DFT results

r2SCAN+rVV10 run on amorphous InGaZnO4 with a surface OH density of 6.9 nm⁻², band of the C-H stretch of CH bonded to two C and O (one mode per cell) at the reacting site after the step O-AlMe(OiPr)* + H2O → O-Al(OH)(OiPr)* + CH4 (earlier: AlMe2(OiPr) monomer binds at O-H and loses Me as CH4), simulation cell of 1.2 nm² (remark: one small patch, and a learned potential made the glass; the product may have lower forms) finished: average interatomic distance in the bonds that stretch = 1.096 angstrom, Cartesian interatomic force constant along the bond = 29.3 eV/Å²
DFT-PBEsol run on β-Si3N4(0001) surface terminated with 6.0 NH2 and 6.0 NH per nm², band of the N-H stretch of hydrogen-bonded NH2 bonded to Hf and Si (one mode per cell) at the reacting site after the step N-H* + HfCl4 → N-HfCl3* + HCl, simulation cell of 1.5 nm² (remark: the product may have lower forms) finished: average interatomic distance in the bonds that stretch = 1.041 angstrom
r2SCAN+rVV10 run on SiO2(101) (α-cristobalite, 4.9 single silanols/nm²), band of the Hf-O stretch of OH bonded to Al and Hf (mixed with the Al-O stretch of OH bonded to Al and Hf; one mode per cell) at the reacting site after the step Hf-O-H* + AlMe3 → Hf-O-AlMe2* + CH4 (earlier: HfCl4 binds at O-H and loses Cl as HCl, then H2O replaces the grafted group's Cl with OH, releasing HCl (three times)), simulation cell of 1.6 nm² (remark: the product may have lower forms) finished: average interatomic distance in the bonds that stretch = 2.072 angstrom, Cartesian interatomic force constant along the bond = 11.3 eV/Å², band composition (share of the assigned motion) = 35 %
rev-vdW-DF2 run on clean Ir(111), band of the C-H stretch of CH bonded to two C and Ru (the lower in wavenumber of 2 such; one mode per cell) at the reacting site after the step Ru(EtCp)2 → C14H17Ru* + H* (Ru(EtCp)2 dissociates at a C-H bond of an ethyl's CH3), simulation cell of 1.0 nm² (remark: the product may have lower forms) finished: average interatomic distance in the bonds that stretch = 1.092 angstrom
rev-vdW-DF2 run on GaAs(110) with all Ga on-top sites singly occupied by OH and all As on-top sites by H, band of the O-H stretch of OH bonded to Ga (4 modes per cell) at the reacting site before the step O-H* + SiMe3(NMe2) → O-SiMe3* + HNMe2, simulation cell of 1.4 nm² finished: average interatomic distance in the bonds that stretch = 0.974 angstrom
r2SCAN+rVV10 run on dimerized Ge(100)-(2×1) slab with one Ge–SH and one Ge–H bond per dimer (all Ge–SH on the same side of the row), band of the S-H stretch of weakly hydrogen-bonded SH bonded to Ge (one mode per cell) at the reacting site before the step S-H* + HfCl4 → S-HfCl3* + HCl, simulation cell of 1.3 nm² finished: average interatomic distance in the bonds that stretch = 1.350 angstrom, Cartesian interatomic force constant along the bond = 23.9 eV/Å², hydrogen-to-sulfur distance in the hydrogen bond = 2.75 angstrom
DFT-PBEsol run on clean Mo(110), band of the C-H stretch of CH bonded to two C and two Mo (4 modes per cell) at the reacting site before the step C5H5* + H* → CpH (earlier: CpH dissociates at a bond to H), simulation cell of 1.1 nm² finished: average interatomic distance in the bonds that stretch = 1.098 angstrom
rev-vdW-DF2 run on bare Co(0001), band of the Co-Mo stretch of Mo bonded to two Cl, four Co and O (mixed with the motion of the slab's own bonds; symmetric Co-O stretch of O bonded to two Co and Mo; one mode per cell) at the reacting site after the step MoO2Cl2 → MoOCl2* + O*, 0.8 nm² cell (remark: the product may have lower forms) finished: average interatomic distance in the bonds that stretch = 2.221 angstrom
DFT-PBEsol run on bare buckled-dimer Si(100)-p(2×2) surface, band of the Hf-N stretch of N bonded to two C and Hf (mixed with the rock of CH3 bonded to C; 2 modes per cell) at the reacting site after the step Hf(NEtMe)4 → Hf(NEtMe)3* + NEtMe*, simulation cell of 1.2 nm² (remark: the product may have lower forms) finished: average interatomic distance in the bonds that stretch = 2.002 angstrom
DFT-PBEsol run on hydroxylated α-Al2O3(0001), with 15.3 bridging OH per nm², band of the Al-O stretch of OH bonded to two Al (one mode per cell) at the reacting site after the step O-HfCl3* + H2O → O-HfCl2(OH)* + HCl (earlier: HfCl4 binds at O-H and loses Cl as HCl), 1.4 nm² cell (remark: the product may have lower forms) finished: average interatomic distance in the bonds that stretch = 1.809 angstrom
rev-vdW-DF2 run on Si0.5Ge0.5(100), with OH on each dimer's Si and H on its Ge, on alternate sides of the row, band of the O-H stretch of OH bonded to Si (3 modes per cell) at the reacting site before the step O-H* + MoO2Cl2 → O-MoO2Cl* + HCl, 1.2 nm² cell (remark: one random arrangement of the alloy) finished: average interatomic distance in the bonds that stretch = 0.973 angstrom
r2SCAN+rVV10 run on hydroxylated monoclinic HfO2(-111), with 2.3 terminal OH and 2.3 bridging OH per nm², band of the antisymmetric Hf-O stretch of O bonded to two Hf and Mo (one mode per cell) at the reacting site before the step O-MoF5* + H2O → O-MoF4(OH)* + HF (earlier: MoF6 binds at O-H and loses F as HF), 1.3 nm² cell (remark: other bonds also changed, which the equation doesn't show) finished: average interatomic distance in the bonds that stretch = 2.164 angstrom, Cartesian interatomic force constant along the bond = 4.2 eV/Å², band composition (share of the assigned motion) = 67 %